1. Ru(0001)-(2×2) with 0.25 ML of O in hcp sites, Cl atom (bonded to Si) of intact adsorbed SiCl2, surface concentration Γ = 0.99 nm⁻²: r2SCAN on r2SCAN+rVV10 geometries (remark: a bond of the surface opens) ground-state Bader charge of Cl -0.74 e, final-state Bader charge of Cl, including the core-hole charge -0.04 e, gain in QTAIM electron population of the adsorbate due to the core hole (exaggerates the charge transfer) 0.65
2. am-HfO2 with a surface OH concentration of 6.7 per nm², Cl atom (bonded to Hf of the surface) of reacted SiCl4 (split into Cl3Si (on O) and Cl (on Hf)), surface concentration Γ = 0.84 nm⁻²: r2SCAN on r2SCAN+rVV10 geometries (remark: one small patch, and a learned potential made the glass; other products may be lower) ground-state Bader charge of Cl -0.76 e, final-state Bader charge of Cl, including the core-hole charge 0.02 e, gain in QTAIM electron population of the adsorbate due to the core hole (exaggerates the charge transfer) 0.19
3. Si(100)-(2×1), with one F on each dimer atom, Cl atom (in Cl2HSi; bonded to Si; one of 2 alike) of reacted SiHCl3 (split into Cl2FHSi (with F from the slab, with no bond to the surface) and Cl (on Si)), coverage 0.85 per nm²: r2SCAN on r2SCAN+rVV10 geometries (remark: other products may be lower) ground-state Bader charge of Cl -0.73 e, final-state Bader charge of Cl, including the core-hole charge 0.06 e, gain in QTAIM electron population of the adsorbate due to the core hole (exaggerates the charge transfer) 0.10
4. amorphous SiO2 with 4.1 F atoms/nm², Cl atom (in CH3AlCl; bonded to Al) of reacted AlMe2Cl (split into CH3AlCl (on O) and CH3 (on Si)), surface concentration Γ = 0.69 nm⁻²: r2SCAN on r2SCAN+rVV10 geometries (remark: one small patch, and a learned potential made the glass; the surface is metastable, as it has a lower form; other products may be lower) ground-state Bader charge of Cl -0.82 e, final-state Bader charge of Cl, including the core-hole charge 0.02 e, gain in QTAIM electron population of the adsorbate due to the core hole (exaggerates the charge transfer) 0.12